Compound & Method & Result \\
\hline
surface reaction COH_ads → CO_ads + H_ads on single-crystal Ir(111) & rev-vdW-DF2 & O-H distance in the transition state (breaking bond) 1.33 Å; magnitude of the transition state's imaginary frequency (rigid slab) 1688 cm-1; net Bader charge on the adsorbate in the transition state -0.22 e; zero-point correction to the forward barrier -0.17 eV \\
the reaction H2O* + O* → 2 OH* on Mo(111) & rev-vdW-DF2 & O-H distance in the transition state (breaking bond) 1.13 Å; H-O distance in the transition state (forming bond) 1.32 Å; magnitude of the transition state's imaginary frequency (rigid slab) 314 cm-1; net Bader charge on the adsorbate in the transition state -1.12 e \\
reaction H2O* + O* → 2 OH* on Mo/Si-terminated tetragonal MoSi2(110) & rev-vdW-DF2 & O-H distance in the transition state (breaking bond) 1.30 Å; H-O distance in the transition state (forming bond) 1.16 Å; magnitude of the transition state's imaginary frequency (rigid slab) 689 cm-1; net Bader charge on the adsorbate in the transition state -1.40 e; zero-point correction to the forward barrier -0.09 eV \\